{"compound": "the reaction CH3CHCH* + O* → CH3CHC* + OH* on Co(0001)", "method": "harmonic transition-state theory on RPBE//rev-vdW-DF2", "log₁₀(k1/s⁻¹), forward step, per site with θ = 1 for each adsorbed reactant, T = 200 °C": 3.5, "log₁₀(k1/s⁻¹), forward step, per site with θ = 1 for each adsorbed reactant, T = 300 °C": 5.2, "log₁₀(k1/s⁻¹), forward step, per site with θ = 1 for each adsorbed reactant, T = 400 °C": 6.4, "log10 of the reverse rate constant in s⁻¹ at 300 °C, per site at unit coverages": 4.8}
{"compound": "amorphous InGaZnO4 of low density (5.53 g/cm³)", "system": "O atom (bonded to 2 In, 1 Ga and 1 Zn; 3.07 Å from the defect) at an O vacancy (charge 0; the missing O was bonded to 2 In and 2 Zn; nearest metals In at 1.6 Å, In at 1.9 Å, Zn at 2.4 Å, Zn at 3.1 Å and Ga at 3.6 Å)", "method": "HSE06 on r2SCAN geometries", "remark": "such values missed their lab check; a learned potential made the glass", "oxygen-17 quadrupolar coupling C_Q [MHz]": 4.14}
{"compound": "bcc Mo", "system": "W–vacancy pair moving on the Mo sublattice, path: the lowest for long-range travel", "method": "RPBE", "migration energy [eV]": 1.49}
{"compound": "MgAl2O4 spinel", "space_group": "Fd-3m", "system": "Fe on Al's site", "method": "HSE", "remark": "less sure for a partly filled d or f shell; the host's gap may be too narrow; this method missed its lab check", "(2+/+) thermodynamic transition level above the valence band edge [eV]": 0.46, "(2+/+) thermodynamic transition level below the conduction band edge [eV]": 6.73, "(+/0) thermodynamic transition level above the valence band edge [eV]": 1.52, "(+/0) thermodynamic transition level below the conduction band edge [eV]": 5.66, "(0/-) thermodynamic transition level above the valence band edge [eV]": 4.29, "(0/-) thermodynamic transition level below the conduction band edge [eV]": 2.90}
{"compound": "Mg/O co-substituted wurtzite AlN (2.08% of cation sites Mg, 2.08% of anion sites O)", "system": "relaxed lattice parameters and positions (zero stress), one Al47MgN47O SQS, no configurational averaging", "method": "r2SCAN+rVV10", "ε⊥^S (static, E ⊥ c)": 7.73, "static dielectric constant parallel to c at constant strain, ε∥^S": 9.17}
{"compound": "monoclinic HfO2", "space_group": "P21/c", "system": "Au on Hf's site, net spin 0 μB at charge -1 and 1 μB at charge -2", "method": "HISS", "remark": "such values missed their lab check", "reorganization energy in charge state -1, from the optimized geometry of charge state -2 [eV]": 1.50, "SHR in charge state -1, from the geometry of charge state -2": 33, "effective phonon energy at charge -1, -1/-2 configuration coordinate [meV]": 41, "reorganization energy in charge state -2, from the optimized geometry of charge state -1 [eV]": 1.55, "SHR in charge state -2, from the geometry of charge state -1": 38, "effective phonon energy at charge -2, -1/-2 configuration coordinate [meV]": 36}
{"compound": "CoCl2(10-14)", "system": "reaction Co* + en(g) → Co(en)* (en = ethylenediamine) at a top Co atom (originally bonded to 5 Cl), 1.49 nm² cell", "method": "ωB97M-V//r2SCAN+rVV10", "remark": "not checked against measurements", "ligand-uptake reaction energy [eV]": -1.99}
{"compound": "dissociation of adsorbed I2 into 2 I adatoms on the Si-terminated NiSi2(111) surface", "method": "r2SCAN+rVV10//rev-vdW-DF2", "remark": "the same calculation in rev-vdW-DF2 missed its lab check; no saddle was found on the path; the top lies below the separated reactants or products", "E_max(proposed path) − E(adsorbed reactant) [eV]": -0.05, "peak energy of the proposed reaction pathway with respect to the gaseous reactant [eV]": -1.00}
{"compound": "amorphous SiO2 with 4.1 OH per nm²", "system": "tetrakis(ethylmethylamido)hafnium adsorbed on a full inhibitor layer of butylphosphonic acid (bound by BuPO3H2 + OH* → PC4H10O3* + H2O; 3.4 per nm²), 1.45 nm² cell", "method": "transition-state theory on r2SCAN+rVV10", "remark": "not checked against measurements; one patch of a glass that a learned potential made; the slab has a lower form; with estimated vibrations", "Arrhenius parameter Ea of molecular desorption at 250 °C [eV]": 0.85, "log10 A (s⁻¹), molecular desorption, 250 °C": 20.4, "log10 k_des (k_des in s⁻¹) for desorption of the intact molecule at 150 °C": 10.3, "log10 k_des (k_des in s⁻¹) for desorption of the intact molecule at 250 °C": 12.2}
{"compound": "CaTiO3 perovskite", "system": "epitaxial (001) film at -1% misfit strain, P21/m symmetry, apc ≤ bpc, single-domain state at 0 K, strain held fixed", "method": "DFT-LDA", "remark": "the same calculation in r2SCAN+rVV10 missed its lab check; a very soft mode makes the permittivity uncertain normal to the film; functionals disagree over twofold along one direction; functionals disagree on whether it's polar; r2SCAN+rVV10 overestimates undoped CaTiO3's permittivity", "avg. static dielectric constant κ": 269, "out-of-plane static κ": 610, "εa(0)": 95.6, "total (electronic + ionic) dielectric constant along b": 102, "static permittivity parallel to the c axis": 610}
{"compound": "pristine NiAl(110)", "system": "F atom (bonded to Al of the surface; one of 2 alike) of reacted SF6 (split into F3S (on Ni) and 3 × F (on Al)), θ = 1.08 nm⁻²", "method": "RPBE ΔSCF on r2SCAN+rVV10 geometries", "remark": "not checked against measurements; other products may be lower", "F 1s core-level shift (CLS) from F bound to S in gas-phase SF6 after conversion to the vacuum scale by adding the adsorbate-free surface's work function [eV]": -6.52}
{"compound": "AsGa", "space_group": "No. 216", "system": "ordered alloy with B on 1 of 8 Ga sites, charge-neutral Ga7BAs8 cell with F-43m symmetry, under [111] uniaxial tensile stress, remaining stresses zero", "method": "r²SCAN", "dilatation at 1% applied strain in tension [%]": 0.7, "dilatation at 2.5% applied strain in tension [%]": 1.7, "dilatation at 5% applied strain in tension [%]": 3.4, "dilatation at 7.5% applied strain in tension [%]": 5.4, "dilatation at 8.8% applied strain in tension [%]": 6.3, "dilatation at 10% applied strain in tension [%]": 7.4}
{"compound": "amorphous In-Ga-Zn-O (In:Ga:Zn = 4:2:3)", "system": "O atom (bonded to 1 Ga and 2 Zn at 1.90 to 1.94 Å), defect-free, melt-quenched sample 6", "method": "r2SCAN with semicore states", "remark": "such values missed their lab check; a learned potential made the glass", "oxygen-17 quadrupolar coupling C_Q [MHz]": 3.41}
{"compound": "amorphous In-Ga-Zn-O (In:Ga:Zn = 1:4:1)", "system": "O atom (bonded to 1 Ga and 3 Zn; 3.22 Å from the defect) at an O vacancy holding two H (charge +2; as one H on metal and a hydroxyl; the missing O was bonded to 1 In and 2 Ga; nearest metals Ga at 1.6 Å, Ga at 2.0 Å, In at 2.6 Å, Ga at 3.2 Å and Ga at 3.3 Å)", "method": "HSE06 on r2SCAN geometries", "remark": "such values missed their lab check; a learned potential made the glass", "oxygen-17 quadrupolar coupling C_Q [MHz]": -2.24}
{"compound": "adsorbed CH2CHCCH on Al-terminated θ-CuAl2(001)", "method": "optB88-vdW//rev-vdW-DF2", "remark": "the same calculation in rev-vdW-DF2 missed its lab check on binding energies", "adsorption Gibbs free energy ΔG_ads(T, p) at T = 200 °C and p = 10 Pa, harmonic approximation [eV]": -1.28, "adsorption Gibbs free energy ΔG_ads(T, p) at T = 300 °C and p = 10 Pa, harmonic approximation [eV]": -0.98, "adsorption Gibbs free energy ΔG_ads(T, p) at T = 400 °C and p = 10 Pa, harmonic approximation [eV]": -0.68}
{"compound": "SiGe (F-43m) with B on 1.56% of the Ge sites (3.7×10²⁰ cm⁻³)", "system": "ordered alloy, periodic array of neutral dopants, at the undoped r2SCAN lattice, no spin-orbit coupling", "method": "TASK on r2SCAN geometries", "remark": "not checked against measurements", "folding-corrected band slope dE/dk at the Fermi surface relative to the undoped band's": 0.99, "retained spectral weight (unfolded band, Fermi surface) [%]": 99, "B band character at EF [%]": 0.9, "site-projected band weight at the Fermi surface (replaced atom, before doping) [%]": 1.0}